Computed values

clean TiN(100) surface, surface Ti atom (bonded to 5 N, and to P of the adsorbate; 0.1 Å below the adsorbate-free surface's top heavy atom) beside intact adsorbed PH3, at a coverage of 0.86/nm² by RPBE ΔSCF on r2SCAN+rVV10 geometries (remark: its lab check passed, but had no case like this) => titanium 2p3/2 core-electron binding energy shift (ΔCEBE) from the same level in the substrate -0.01 eV
bare TiO$_2$ rutile (110) surface, surface Ti atom (bonded to 5 O, and to N of the adsorbate; 0.9 Å below the adsorbate-free surface's top heavy atom) beside the adsorbed product of the step SiMe3(NMe2) → SiMe3* + NMe2*, at a coverage of 0.87/nm² by r2SCAN ΔSCF on r2SCAN+rVV10 geometries (remark: its lab check passed, but had no case like this; the product may have lower forms; less sure for a transition metal in a compound) => titanium 2p3/2 core-electron binding energy shift (ΔCEBE) from the same level in the substrate -0.56 eV, Ti 2p3/2 core-level shift excluding final-state screening, relative to the same line of the substrate -0.62 eV, final-state (screening) contribution to the Ti 2p3/2 binding energy shift from the substrate line 0.06 eV
clean C54-TiSi$_2$(001) slab, surface Ti atom (bonded to 7 Si, and to F of the adsorbate; 0.2 Å above the adsorbate-free surface's top heavy atom; one of 2 alike) beside reacted XeF2 (split into Xe (on Ti) and 2 × F (on Ti)), at a coverage of 0.64/nm² by r2SCAN ΔSCF on r2SCAN+rVV10 geometries (remark: its lab check passed, but had no case like this; the thin slab distorts; the surface is metastable, as it has a lower form; other products may be lower) => titanium 2p3/2 core-electron binding energy shift (ΔCEBE) from the same level in the substrate 1.13 eV, Ti 2p3/2 core-level shift excluding final-state screening, relative to the same line of the substrate 1.34 eV, final-state (screening) contribution to the Ti 2p3/2 binding energy shift from the substrate line -0.21 eV